DFT results

Crystal	Symmetry	System	Functional	Result
AlRh	Pm-3m	vacancy-mediated manganese diffusion, replacing rhodium, with a rhodium-site vacancy as its partner	r2SCAN	Bader charge of Mn (in the lowest state) -1.43 e; magnetic moment of Mn (in the lowest state) 0 μB; relaxation volume (in the lowest state) -6.8 Å³; shortest Mn-Al distance (in the lowest state) 2.51 Å; shortest Mn-Rh distance (in the lowest state) 2.99 Å
CMo	P-6m2	vacancy-mediated manganese diffusion, replacing molybdenum, with a molybdenum-site vacancy as its partner	r2SCAN	Bader charge of Mn (at the transition state) 1.05 e; magnetic moment of Mn (at the transition state) 2.25 μB; relaxation volume (at the transition state) -2.5 Å³; shortest Mn-C distance (at the transition state) 2.15 Å